[r2SCANh] monoclinic GeSi2S6 in No. 15: computed electronic band gap = 2.7 eV
[r2SCAN] beta1-PdZn: bulk elastic modulus = 162 GPa
[r2SCAN] hexagonal Zr5Sn3P (21-30) in No. 193: surface energy = 1.7 J m-2
[DD-RSH-CAM with r2SCAN's spin-orbit coupling] La12Ga20O47Se in P1: computed electronic band gap = 4.5 eV
[r2SCAN+D4] orthorhombic AgTe5 in No. 63: elastic shear modulus = 12 GPa, E-modulus = 34 GPa
[r2SCAN0] GaRhF6 in R-3: computed min. direct gap = 5.41 eV, D_calc = 5.17 g/cc, decomposition energy (negative if stable) = 12 meV per atom
[r2SCAN] rhombohedral MgZr(BO3)2 in No. 148: net magnetization = 0.0 μB/atom
[r2SCANh] distorted-rutile NbO2 in No. 88: E_form = -2.8 eV per atom [experiment: formation enthalpy -796.2 kJ/mol (298 K)]
[r2SCAN] Sr7CaTa16O48 in Cm, (010) surface (remark: may be polar): surface energy = 1.8 J m-2
[r2SCAN] trigonal CaMgS2 in No. 156: net magnetization = 0.0 μB/atom
[r2SCAN+rVV10] orthorhombic Pb27CrSn8Te36 in No. 38 (remark: the magnetic order is undecided): net magnetization = 0.1 μB/atom
[r2SCAN] Fe6Ga5 in C2/m: elongation of the equilibrium morphology = 1.012, flatness of the equilibrium crystal habit = 1.12, proportion of the equilibrium particle surface occupied by the dominant facet type = 15 %, Wulff-averaged surface energy = 1.67 J m-2, ΔEf (5 nm particle) = 0.065 eV per atom, sphericity Ψ of the equilibrium particle shape = 0.96